Simulation summary

crystal	case	theory	remark	result
a free-standing (101) film of 6 cation layers cut from tetragonal (P42/nmc) HfO2	indexed on a 3.6 × 3.6 × 5.2 Å cell, with 2 H2O taken up on each face, doped with 1 Si for Hf per 45 Å² cell, dopants in the outermost cation layer at the face with the lower vacuum level before doping	LDA on r2SCAN+rVV10 geometries	the same calculation in r2SCAN+rVV10 missed its lab check; includes the doped film's leaving its phase	segregation energy from the film's middle (negative if favorable) -0.320 eV per Si
transition state of oxygen in-diffusion at the (111) surface of rhodium	the weakest-bound atom of a 14.2 O atoms/nm² adlayer (8 per cell), others kept on the surface, between its most stable site within 2.15 Å below the surface and that 2.15–4.3 Å deep	rev-vdW-DF2	-	vibrational frequency of O in the fixed host (lower of two modes across the path) 552 cm⁻¹; vibrational frequency of O in the fixed host (higher of two modes across the path) 708 cm⁻¹
OH-terminated amorphous Al2O3 (7.2 OH nm⁻²)	C atom (in a molecule with no bond to the surface; bonded to 3 H and Hf; one of 2 alike) of intact adsorbed HfCp2Me2, 0.90 nm⁻² coverage	r2SCAN ΔSCF on r2SCAN+rVV10 geometries	not checked against measurements; one small patch, and a learned potential made the glass; the surface is metastable, as it has a lower form	core-level C 1s binding-energy shift (relative to C bonded to 3 H and Hf in gaseous HfCp2Me2) -0.61 eV; initial-state part of the C 1s shift (relative to C bonded to 3 H and Hf in gaseous HfCp2Me2) 0.02 eV; final-state (screening) part of the C 1s shift (relative to C bonded to 3 H and Hf in gaseous HfCp2Me2) -0.63 eV
the gas-phase dissociative ionization e⁻ + MnEt(CO)4 → MnEt(CO)3⁺ (rearranged) + CO + 2 e⁻	-	r2SCAN-D4//ωB97X-D3(BJ)	not checked against measurements; a ground state's spin is unsure	thermochemical threshold energy at 0 K 10.12 eV
polar Pca2₁ ZrO2 containing La on 6.25% of cation sites together with compensating O-site vacancies on 1.56% of O sites	lattice-matched to the polar phase's (111) plane under +3% biaxial strain, own minimum-energy orientation, cation disorder from a single Zr30La2O63 SQS	r2SCAN	not checked against measurements	shortest edge of the pseudocubic cell 5.167 Å; middle edge of the pseudocubic cell 5.225 Å; longest edge of the pseudocubic cell 5.317 Å
the gas-phase oxidative addition Mo(EtCp)2 + CH3CH2I → Mo(C2H5)(EtCp)2I	-	ωB97X-D3(BJ)	-	Hirshfeld charge on the Mo in the product 0.45 e
ordered In0.5Ga0.5As	In primary knock-on atom (PKA), CuAu-ordered zinc-blende lattice, recoiling atom coordinated by 4 As, 144-atom supercell at 0 K, launched along [1 0.68 -0.52] (62° from the nearest bonded neighbour), 1.3 Å impact parameter on the As atom 4.7 Å ahead	r2SCAN molecular dynamics	-	greatest kinetic energy of any other atom (after a recoil of 6.91 eV) 2.3 eV; greatest kinetic energy of any other atom (after a recoil of 8.29 eV) 2.0 eV; greatest kinetic energy of any other atom (after a recoil of 9.95 eV) 0.7 eV; greatest kinetic energy of any other atom (after a recoil of 10.9 eV) 0.8 eV; greatest kinetic energy of any other atom (after a recoil of 11.9 eV) 0.9 eV
clean Si0.75Ge0.25(001)(2×1)	band of the Si-H stretch of SiH bonded to Ge and two Si (one mode per cell) at the reacting site after the step GeH4(g) → GeH3* + H* (at the two atoms of one dimer (bare Si and bare Si)), A_cell = 2.4 nm²	rev-vdW-DF2	not checked against measurements; the product may have lower forms	infrared intensity (per cell, field normal to the surface) 14 km/mol
tetragonal (P42/nmc) ZrO2 with Ga on 12.5% of the cation sites and compensating vacancies on 3.12% of the O sites	clamped to the polar phase's (111) plane at 0% biaxial strain, in its own lowest orientation, one quasi-random Zr28Ga4O62 cell	r2SCAN+rVV10	this method missed its lab check; the tetragonal cell is distorted, and is tetragonal only on average	mean static permittivity (at fixed strain) 29.9; static permittivity normal to the film (at fixed strain, with its fourfold axis at about 55° to the film's normal) 26.1; lowest principal static permittivity (at fixed strain) 24.0; middle principal static permittivity (at fixed strain) 32.5; highest principal static permittivity (at fixed strain) 33.0
loss of one F atom from adsorbed Al(CH3)F to the surface, forming Al(CH3)* and F*, on Al-terminated NiAl(100)	-	harmonic transition-state theory on optB88-vdW//rev-vdW-DF2	the same calculation in rev-vdW-DF2 missed its lab check on barriers	log10 of the forward rate constant in s⁻¹ (200 °C) 9.2; log10 of the forward rate constant in s⁻¹ (300 °C) 9.9; log10 of the forward rate constant in s⁻¹ (400 °C) 10.3; log10 of the backward rate constant in s⁻¹ (300 °C, per site at unit coverages) 5.9
Ta2 cluster adsorbed on clean GaN(10-10)	putative global minimum, unreacted with the surface	r2SCAN+rVV10	this method missed its lab check; the intact adatom is only metastable; rests on an intact structure that is metastable against reacting with the surface	binding energy per atom against isolated adatoms (positive if bound) -0.27 eV; energy to detach one atom as an isolated adatom -0.54 eV
aqueous oxidation of the Ge-Ge bond of Ge(OGeH3)3-GeH3 (a cluster model of germanium under its native oxide) by peracetic acid	with 3 extra water molecules treated explicitly, 1 mol L⁻¹ etchant, oxidation via a multistep mechanism	PBE0-D3(BJ)/SMD//B3LYP-D4	this method missed its lab check; a structure keeps a stray imaginary mode; the vibrations don't confirm a saddle	Gibbs energy of the first transition state relative to the separated reactants (Ge-O forms and 2 H transfers, 25 °C) 76.6 kJ/mol